crystal  symmetry  case  functional  remark  result
V3C  Pmmn  (100) surface, 10.4 Å film  LDA  -  density of states within about 0.2 eV of the Fermi level 1.165 states/eV per atom
InNiO$_3$  R3c, #161  -  PBEsol  -  magnetic moment 0.12 μB/atom
WO$_3$  P6$_3$/mcm, #193  neutral O vacancy (V$_{O}$) (next to 1 W), in the oxygen-rich limit, using a cell of 24 atoms  r2SCAN+rVV10  -  formation energy 4.96 eV
AuCu4Mg4  I4/mmm  -  SevenNet-l3i5 (machine-learned potential)  -  bulk modulus 79 GPa
BaAg2BiAs  P4/nmm  -  r2SCAN+rVV10  -  density of states within about 0.4 eV of the Fermi level 0.251 states/eV per atom
KMg4Sb3  P4/mmm  -  PBEsol  -  theoretical widest gap near the Fermi level 0.614 eV; theoretical gap between filled and empty levels 0.614 eV
SrPd2Al  Pmmn  (010) surface, 10.3 Å film  r²SCAN  doubtful  density of states within about 0.2 eV of the Fermi level 0.347 states/eV per atom
ordered InP$_{0.4}$As$_{0.4}$Sb$_{0.2}$  Cm, #8  -  PBEsol  -  volume 28.2 Å³/atom